First-principles data

crystal & case & functional & remark & initial-state ΔBE(In 1s) vs. the In mean in the defect-free film [eV] & In 1s BE shift (initial state only, same atom, defective minus pristine) [eV] \\
\hline
amorphous InGaZnO$_{4}$ & In atom (bonded to 5 O; to 6 O without the defect; 2.37 Å from the defect) at an O vacancy (charge +2; the missing O was bonded to 3 In and 1 Ga; nearest metals In at 2.2 Å, Ga at 2.4 Å, In at 2.4 Å, In at 2.6 Å and Ga at 3.4 Å) & DFT (r2SCAN) & not checked against measurements; a learned potential made the glass; without the cell's charged background, about 0.2 eV higher per unit of positive charge; with the core hole its sign may differ & 0.18 & 0.41 \\